First-principles data

crystal; space group; functional; result
PbCd3Se2S2; Cm; GGA-PBEsol; incompressibility 38 GPa
In₂LaKCl₆; R3, No. 146; HSE; "a-axis lattice constant 7.928 angstrom; unit-cell edge length c 20.07 angstrom"